## ZnO [R-3m], on the lattice of NiO
DFT (PBE) results
highest zone-centre vibration of the computed cell: 556.0 cm⁻¹

## BaSrScTaO6 [P42/mmc]
MACE-MPA-0 (machine-learned potential) results
highest zone-centre vibration of the computed cell: 797.8 cm⁻¹
energy relative to the F-43m order: -0.789 meV/atom

## monoclinic MoHfO5 [No. 8], ordered, space group Cm, 71% unlike pairs
DFT (PBEsol) results
highest zone-centre vibration of the computed cell: 949.9 cm⁻¹
energy relative to the Pm order: -35.05 meV/atom

## tetragonal ZnAuNiPd [No. 93]
PET-OMat-S (machine-learned potential) results
highest zone-centre vibration of the computed cell: 214.6 cm⁻¹
energy relative to the F-43m order: 8.736 meV/atom

## tetragonal ordered Ba0.5Sr0.5Zr0.5Ti0.5O3 [No. 131]
MACE-MPA-0 (machine-learned potential) results
highest zone-centre vibration of the computed cell: 773.5 cm⁻¹
energy relative to the F-43m order: -1.072 meV/atom

## SnO [Fm-3m]
DFT (PBE) results
highest zone-centre vibration of the computed cell: 301.8 cm⁻¹

## orthorhombic ordered Zr1.5Ti0.5N [No. 74], Ima2-ordered
PET-MAD-S 1.6 (machine-learned potential) results
highest zone-centre vibration of the computed cell: 579.2 cm⁻¹
energy relative to the Amm2 order: 5.051 meV/atom

## tetragonal Fe [No. 139], +1.6% biaxial strain parallel to (001)
EAM (force field) results
remark: doubtful: it relaxed to a cell whose proportions differ from the given one's by over 8%
highest zone-centre vibration of the computed cell: 318.2 cm⁻¹
energy relative to the unstrained cell: -1.842 meV/atom
mean in-plane stress, positive in tension: -6.792 GPa

## MgO
SevenNet-0 (machine-learned potential) results
highest zone-centre vibration of the computed cell: 522.0 cm⁻¹

## orthorhombic NbGaO4 [No. 65]
DFT (PBEsol) results
highest zone-centre vibration of the computed cell: 797.3 cm⁻¹
hole mass (harmonic mean over directions): 1.737 m_e

## hexagonal In [No. 191]
PET-OMAD-S (machine-learned potential) results
highest zone-centre vibration of the computed cell: 121.9 cm⁻¹

## tetragonal PtMn [No. 123], +2% biaxial strain parallel to (001)
PET-OMat-S (machine-learned potential) results
remark: doubtful: it relaxed to a cell whose proportions differ from the given one's by over 8%
highest zone-centre vibration of the computed cell: 219.7 cm⁻¹
energy relative to the unstrained cell: 4.190 meV/atom
mean in-plane stress, positive in tension: 2.039 GPa

## monoclinic ScYSi2O7 [No. 12], ordered, space group C2, 67% unlike pairs
DFT (PBEsol) results
highest zone-centre vibration of the computed cell: 1067 cm⁻¹
energy relative to the C2 order with 100% unlike pairs: 0.797 meV/atom

## orthorhombic FeSbO4 [No. 65], +1.2% uniaxial strain parallel to [010]
DFT (PBEsol) results
highest zone-centre vibration of the computed cell: 685.5 cm⁻¹
largest spin moment on one atom: 3.696 μB
energy relative to the unstrained cell: 1.062 meV/atom
uniaxial stress, positive in tension: 2.477 GPa

## RuFeO3 [R3m]
SevenNet-0 (machine-learned potential) results
highest zone-centre vibration of the computed cell: 638.2 cm⁻¹

## orthorhombic ordered Sn0.25Ge0.5Si0.25O2 [No. 44]
MACE-MPA-0 (machine-learned potential) results
highest zone-centre vibration of the computed cell: 824.1 cm⁻¹
energy relative to the Cmmm order: 7.682 meV/atom

## SrCaSn2O6 [Pmma], Pmma order with 67% unlike pairs
MACE-MPA-0 (machine-learned potential) results
highest zone-centre vibration of the computed cell: 702.6 cm⁻¹
energy relative to the Imm2 order: 4.643 meV/atom

## orthorhombic NbTi2N3 [No. 59]
PET-MAD-S 1.6 (machine-learned potential) results
highest zone-centre vibration of the computed cell: 570.9 cm⁻¹
energy relative to the Pmmm order: -8.075 meV/atom

## LiScNi2O4 [P4/mmm]
PET-OMat-S (machine-learned potential) results
highest zone-centre vibration of the computed cell: 702.1 cm⁻¹

## monoclinic Fe3Co [No. 12]
MACE-MPA-0 (machine-learned potential) results
highest zone-centre vibration of the computed cell: 228.0 cm⁻¹

## tetragonal PtZrSi [No. 93]
SevenNet-0 (machine-learned potential) results
highest zone-centre vibration of the computed cell: 287.3 cm⁻¹
energy relative to the F-43m order: 308.6 meV/atom

## La2ScAlO6 [P4/mbm]
SevenNet-l3i5 (machine-learned potential) results
highest zone-centre vibration of the computed cell: 722.5 cm⁻¹
energy relative to the I4/m order: 9.037 meV/atom

## monoclinic LiVI2F [No. 10]
MACE-MPA-0 (machine-learned potential) results
highest zone-centre vibration of the computed cell: 386.9 cm⁻¹

## tetragonal GaTlSeTe [No. 132]
MACE-MPA-0 (machine-learned potential) results
highest zone-centre vibration of the computed cell: 231.5 cm⁻¹
energy relative to the Fmmm order: 4.773 meV/atom

## tetragonal HgSnPb2Te4 [No. 139]
MACE-MPA-0 (machine-learned potential) results
highest zone-centre vibration of the computed cell: 102.8 cm⁻¹
energy relative to the P4mm order: 1.410 meV/atom

## orthorhombic Al2YLuO6 [No. 51], ordered, space group Pmma, 67% unlike pairs
SevenNet-l3i5 (machine-learned potential) results
highest zone-centre vibration of the computed cell: 735.8 cm⁻¹
energy relative to the Imm2 order: 1.747 meV/atom

## KSrHfBiO6 [P4/nmm]
SevenNet-0 (machine-learned potential) results
highest zone-centre vibration of the computed cell: 766.3 cm⁻¹
energy relative to the F-43m order: 24.55 meV/atom

## cubic perovskite NiKF3, +3% biaxial strain parallel to (001)
DFT (PBE) results
highest zone-centre vibration of the computed cell: 445.7 cm⁻¹
largest spin moment on one atom: 1.560 μB
energy relative to the unstrained cell: 10.43 meV/atom
mean in-plane stress, positive in tension: 3.902 GPa
measured: unstrained NiKF3 (perovskite, Pm-3m): ordered moment = 1.9 μB (for Ni, neutron diffraction)

## KLaCrO4 [Cmcm], Amm2 order with 78% unlike pairs
CHGNet 0.3.0 (machine-learned potential) results
remark: doubtful: it relaxed to a cell whose proportions differ from the given one's by over 8%
highest zone-centre vibration of the computed cell: 604.9 cm⁻¹
energy relative to the I4mm order: 10.70 meV/atom

## orthorhombic WS3 [No. 64]
DFT (PBE) results
highest zone-centre vibration of the computed cell: 538.5 cm⁻¹

## hexagonal ordered Na0.5Li0.5Se [No. 187]
PET-OMAD-S+D3(BJ) (machine-learned potential) results
highest zone-centre vibration of the computed cell: 269.0 cm⁻¹
energy relative to the P63/mmc order: 0.908 meV/atom

## tetragonal SO2 [No. 92]
DFT (PBE) results
highest zone-centre vibration of the computed cell: 1242 cm⁻¹